DFT results

HSE06 predicts that BaNa2Y (P4/mmm) (on the lattice of BaCa2Y) has a computed VBM–CBM gap of 0.00 eV. LDA (VWN) gives Ta5Mo3 (Pmm2) a computed VBM–CBM gap of 0.00 eV. LDA gives In2Ga2SbAs3 (R3m) a formation energy from the elements of -0.21 eV per atom. MACE-MPA-0 (machine-learned potential) gives L21 VFe2Ga an atomic volume of 12.0 Å3/atom. r2SCAN predicts that W2GaC (P63/mmc) has a computed VBM–CBM gap of 0.00 eV. WC gives In4P2AsSb (P3m1) (-1% biaxial strain in the (0001) plane) an E(ε) − E(0) of 2.563 meV/atom and an avg. in-plane stress (+ = tension) of -1.219 GPa. SOGGA11 predicts that CdHg4SeTe4 (R3m) (remark: doubtful: so small a gap may close between the k-points) has a computed VBM–CBM gap of 0.07 eV. GFN1-xTB (tight binding) predicts that InB4NP4 (R3m) has a c44 of 63.68 GPa, a Poisson's ratio νH in the Hill approximation of 0.245, a polycrystalline longitudinal elastic wave velocity vl of 8.101 km s⁻¹, a transverse wave speed cT in a polycrystalline solid of 4.708 km s⁻¹ and a Debye temperature ΘD from the average sound velocity of 663.9 K. r2SCAN predicts that CaHfCu2 (P4/mmm) has an atomic volume of 19.2 Å3/atom. HSE06 predicts that Li2BeSiTe4 (I-4) (at 6 GPa) has an atomic volume of 23.8 Å3/atom. HSE06 gives Y2TiNbGe2 (P-4m2) a formation energy from the elements of -0.80 eV per atom. r2SCAN predicts that Al6As5Sb (P3m1) (+3% (0001) biaxial strain) has a computed minimum direct band gap of 1.100 eV. r2SCAN+SOC predicts that Co2AuCu (P4/mmm) has a density of states within about 0.2 eV of the Fermi energy of 0.519 states/eV per atom, a largest atomic spin magnetic moment of 2.001 μB and a largest magnitude of the atomic orbital moment μL of 0.068 μB. LDA predicts that Sc4CuRuAg4 (Cmmm) (remark: doubtful: it includes the strain energy of another functional's geometry) has a mixing energy relative to Sc2RuAg2 and Sc2CuAg2 in the I4/mmm structure of 3.187 meV/atom. LDA gives KTlH2I4 (I422) an atomic volume of 30.1 Å3/atom. r2SCAN gives Rb2AuCuSe2 (C2/m) an electron effective mass m* of 0.37 m_0.